{"formula": "Y2Cu3Al", "sg": "Fmmm", "xc": "r²SCAN", "E_f [eV/atom]": -0.29}
{"formula": "RbPbCuBr₄", "sg": "P2₁/m, #11", "xc": "r2SCAN+rVV10", "E_f [eV/atom]": -1.12}